Calculated properties

Formula	Space group	System	Method	Remark	Vertical optical emission energy, defect to valence band, charge 0 before capture [eV]	Vertical excitation energy from the VBM to the defect level, initial charge state +1 [eV]
monoclinic HfO2	P21/c	Ti on Hf's site next to interstitial N, net spin 0 μB at charge +1 and 1 μB at charge 0, in a metastable form at charge +1	hybrid DFT (HSE06)	one charge is never the lowest (negative U); the host also self-traps holes; such energies were too low in their lab check	0.50	3.05